Cu diffusing along the Al(111)/TiN(111) CSL interface (Ti termination), lattices matched 13:12 by surface cells, in-plane rotation 16.1°, TiN lattice strained to fit by -1.7% and -1.7%
functional: DFT (r2SCAN)
remark: this method missed its lab check; an idealized interface
segregation energy from its most stable site in bulk Al (negative if bound): -0.17 eV